Compound & Symmetry & System & Method & Remark & Result \\
\hline
H2SeCl & P1 & at 4 GPa & rVV10 & without LO-TO splitting & highest zone-center phonon 2222 cm⁻¹ \\
CaHgZnS$_3$ & P3m1 & - & r²SCAN & - & density 4.393 g/cm³; mean distance to the nearest neighbour 2.473 Å; lattice constant a 4.130 Å; lattice constant c 10.29 Å; mean distance from the Ca site to its 4 nearest neighbours 2.662 Å \\
InGa3P3As & R3m & -0.5% biaxial strain in the (0001) plane & GFN1-xTB (tight binding) & - & volume 23.2 Å³ per atom \\
Co$_2$NbSi$_2$ & I4/mmm & - & GGA-PBEsol & - & density of states within about 0.2 eV of the Fermi level 0.490 states/eV per atom; shear modulus (Hill average) 117.4 GPa; Young's modulus (Hill average) 299.6 GPa; elastic constant C11 357.0 GPa; elastic constant C12 156.9 GPa; elastic constant C13 147.4 GPa \\